When the reaction O-H* + HfCl4 → O-HfCl3* + HCl at a full inhibitor layer of CF3C2H4SH (bound by CF3C2H4SH + OH* → C3H4SF3* + H2O; 3.3 per nm²), less one molecule per cell, on amorphous HfO2 with 6.7 OH per nm² (1.19 nm² cell) is calculated with ωB97M-V//r2SCAN+rVV10 (remark: not checked against measurements; one patch of a glass that a learned potential made), the E<sub>TS</sub> relative to the separated reactants is -0.69 eV, the barrier height measured from the adsorbed state is 0.96 eV, the ΔE‡ shift of the TS level by the inhibitor (inhibited − uninhibited, best site on each) is 0.91 eV, the ΔE<sub>r</sub> for forming the adsorbed products from the non-interacting reactants is -0.90 eV and the reaction energy from the separated reactants to the separated products is -0.62 eV.
When the reaction Ru(tmm)(CO)3 → Ru(tmm)(CO)2* + CO (Ru(tmm)(CO)3 = tricarbonyl(trimethylenemethane)ruthenium) at a full inhibitor layer of (dimethylamino)trimethylsilane (bound by SiMe3(NMe2) + H* → SiC3H9* + C2H7N; 3.3 per nm²) on OH/H-terminated Si<sub>0.5</sub>Ge<sub>0.5</sub>(100) (Si-OH and Ge-H on every dimer, alternating from side to side along the row) (A = 1.22 nm² per cell) is calculated with rev-vdW-DF2//r2SCAN+rVV10 (remark: not checked against measurements; from a constrained structure, not a true saddle; one random arrangement of the alloy), the E<sub>TS</sub> relative to the separated reactants is 5.91 eV, the barrier height measured from the adsorbed state is 6.32 eV and the ΔE‡ shift of the TS level by the inhibitor (inhibited − uninhibited, best site on each) is 4.82 eV.
We ran rev-vdW-DF2//r2SCAN+rVV10 on the reaction Ru(cymene)(chd) → Ru(chd)* + cymene* (Ru(cymene)(chd) = (1,3-cyclohexadiene)(p-cymene)ruthenium) at a full inhibitor layer of butanethiol (bound by BuSH → C4H9S* + ½ H2; 5.6 per nm²) on TiN(100) (clean surface) (A = 1.78 nm² per cell) (remark: not checked against measurements; a structure isn't fully relaxed; a surface atom is drawn up, over an unknown barrier; its electronic state is in doubt; the reference layer relaxed to a lower form; the top may be a constrained point on the way into the layer) and found that its E<sub>TS</sub> relative to the separated reactants is 8.38 eV and its ΔE‡ shift of the TS level by the inhibitor (inhibited − uninhibited, best site on each) is 8.35 eV.
When the reaction [C4H9S]* + Ru(EtCp)(NC4H4) → EtCp* + [C4H9S]Ru(NC4H4) (Ru(EtCp)(NC4H4) = (ethylcyclopentadienyl)(pyrrolyl)ruthenium) at a full inhibitor layer of butanethiol (bound by BuSH → C4H9S* + ½ H2; 6.1 per nm²), less one molecule per cell, on clean Cu(111) (A = 1.48 nm² per cell) is calculated with optB88-vdW//r2SCAN+rVV10 (remark: not checked against measurements; an inhibitor lifts off the surface, over an unknown barrier; an unconfirmed saddle; includes a rearrangement of the surface; the top may be a constrained point on the way into the layer), the E<sub>TS</sub> relative to the separated reactants is 1.66 eV and the barrier height measured from the adsorbed state is 2.52 eV.
When the reaction [C8H17S]* + MoCl5 → Cl* + [C8H17S]MoCl4* at a full inhibitor layer of 1-octanethiol (bound by OctSH → C8H17S* + ½ H2; 6.1 per nm²), less one molecule per cell, on bare W(110) (1.48 nm² cell) is calculated with r2SCAN+rVV10 (remark: not checked against measurements; the top may be a constrained point on the way into the layer), the E<sub>TS</sub> relative to the separated reactants is -0.71 eV.
We ran ωB97M-V//r2SCAN+rVV10 on the reaction Co(C5H5)* + H2 → CoH(C5H5)* + H* (with that H on an atom that held the fragment) on amorphous Si3N4 with 4.3 NH2 and 4.3 NH per nm², carrying the product of N-H* + CoCp2 → N-Co(C5H5)* + CpH (A = 1.16 nm² per cell) (remark: not checked against measurements; its edge-sharing tetrahedra may be unusually reactive; one patch of a glass that a learned potential made; the precursor's own reaction is doubtful; the reference surface relaxed to a lower form; the slab has a lower form) and found that its E<sub>TS</sub> relative to the separated reactants is 0.46 eV and its energy of the adsorbed products relative to the separated reactants, with surface annealing is -0.74 eV.
When the reaction HfCp2Me2 → Hf(C5H5)Me2* + C5H5* (HfCp2Me2 = bis(cyclopentadienyl)dimethylhafnium) at a full inhibitor layer of acetic acid (bound by AcOH → C2H3O2* + ½ H2; 7.6 per nm²) on clean Ru(0001) (A = 1.57 nm² per cell) is calculated with r2SCAN+rVV10 (remark: not checked against measurements; a structure isn't fully relaxed; a surface atom is drawn up, over an unknown barrier; the inhibitors move aside, over an unknown barrier; the top may be a constrained point on the way into the layer), the E<sub>TS</sub> relative to the separated reactants is 6.66 eV.
When the reaction Ru(tmm)(CO)3 → Ru(tmm)(CO)2* + CO (Ru(tmm)(CO)3 = tricarbonyl(trimethylenemethane)ruthenium) at a full inhibitor layer of butylphosphonic acid (bound by BuPO3H2 + OH* → PC4H10O3* + H2O; 3.8 per nm²), less one molecule per cell, on disordered RuO2 layer on Ru(0001), with 3.8 OH per nm² (a model of ruthenium's native oxide) (1.57 nm² cell) is calculated with rev-vdW-DF2//r2SCAN+rVV10 (remark: not checked against measurements; from a constrained structure, not a true saddle; its electronic state is in doubt; one patch of a glass that a learned potential made; the reference layer relaxed to a lower form), the E<sub>TS</sub> relative to the separated reactants is 3.45 eV, the barrier height measured from the adsorbed state is 3.96 eV and the ΔE‡ shift of the TS level by the inhibitor (inhibited − uninhibited, best site on each) is 2.86 eV.
When the reaction Mo(CO)6 → Mo(CO)5* + CO* at a full inhibitor layer of butyltrihydroxysilane (bound by Si(nBu)(OH)3 → SiC4H11O3* + ½ H2; 5.2 per nm²), less one molecule per cell, on clean Mo(110) (A = 1.54 nm² per cell) is calculated with optB88-vdW//r2SCAN+rVV10 (remark: not checked against measurements; from a constrained structure, not a true saddle; the reference layer relaxed to a lower form), the E<sub>TS</sub> relative to the separated reactants is 4.02 eV, the barrier height measured from the adsorbed state is 4.67 eV and the ΔE‡ shift of the TS level by the inhibitor (inhibited − uninhibited, best site on each) is 8.34 eV.
We ran optB88-vdW//r2SCAN+rVV10 on the reaction [C6H5N]H* + Ru(EtCp)2 → [C6H5N]Ru(EtCp)* + EtCpH (Ru(EtCp)2 = bis(ethylcyclopentadienyl)ruthenium) at a full inhibitor layer of aniline (bound by aniline → C6H6N* + H*; 1.4 per nm²), less one molecule per cell, on dried amorphous SiO2, with strained, exposed Si and 1.4 free OH per nm² (1.45 nm² cell) (remark: not checked against measurements; one patch of a glass that a learned potential made; the slab has a lower form) and found that its E<sub>TS</sub> relative to the separated reactants is 1.53 eV, its ΔE<sub>r</sub> for forming the adsorbed products from the non-interacting reactants is 0.46 eV and its reaction energy from the separated reactants to the separated products is 1.81 eV.
We ran optB88-vdW//r2SCAN+rVV10 on the reaction O-H* + ZnEt2 → O-ZnEt* + C2H6 (ZnEt2 = diethylzinc) at a full inhibitor layer of aniline (bound by aniline + OH* → C6H6N* + H2O; 4.5 per nm²) on amorphous Al<sub>2</sub>O<sub>3</sub> with 7.2 OH per 100 Å² of surface (A = 1.11 nm² per cell) (remark: not checked against measurements; one patch of a glass that a learned potential made; the slab has a lower form) and found that its E<sub>TS</sub> relative to the separated reactants is 1.51 eV, its barrier height measured from the adsorbed state is 2.10 eV, its ΔE‡ shift of the TS level by the inhibitor (inhibited − uninhibited, best site on each) is 2.14 eV, its ΔE<sub>r</sub> for forming the adsorbed products from the non-interacting reactants is -1.10 eV and its reaction energy from the separated reactants to the separated products is -0.79 eV.
When the reaction MoCl5 → MoCl4* + Cl* at a full inhibitor layer of (dimethylamino)trimethylsilane (bound by SiMe3(NMe2) → SiC5H14N* + ½ H2; 1.9 per nm²), less one molecule per cell, on bare cubic TaN(100), distorted (1.54 nm² cell) is calculated with rev-vdW-DF2//r2SCAN+rVV10 (remark: not checked against measurements; its electronic state is in doubt; the ideal slab's distortion is peculiar to this cell), the E<sub>TS</sub> relative to the separated reactants is -6.23 eV, the barrier height measured from the adsorbed state is 0.75 eV, the ΔE‡ shift of the TS level by the inhibitor (inhibited − uninhibited, best site on each) is 0.36 eV and the ΔE<sub>r</sub> for forming the adsorbed products from the non-interacting reactants is -7.06 eV.
When the reaction O-[C4H12NSi]* + HfCl4 → O-HfCl3* + [C4H12NSi]Cl at a full inhibitor layer of bis(dimethylamino)dimethylsilane (bound by SiMe2(NMe2)2 + H* → SiC4H12N* + C2H7N; 2.0 per nm²) on amorphous MoO3 with 4.1 OH per nm² (a model of molybdenum's native oxide) (1.46 nm² cell) is calculated with r2SCAN+rVV10 (remark: not checked against measurements; an unconfirmed saddle; one patch of a glass that a learned potential made), the E<sub>TS</sub> relative to the separated reactants is 0.02 eV and the barrier height measured from the adsorbed state is 1.17 eV.